DFT results

Task: estimate the HSE06 on r²SCAN geometries result for an O atom (bonded to 1 In, 1 Ga and 1 Zn at 1.82 to 2.11 Å) in amorphous InGaZnO4 with a low mass density of 4.75 g cm⁻³ (sample 2, generated by quenching, no defect introduced) (remark: such values missed their lab check; a learned potential made the glass).
Answer: ¹⁷O quadrupolar coupling constant C_Q 5.80 MHz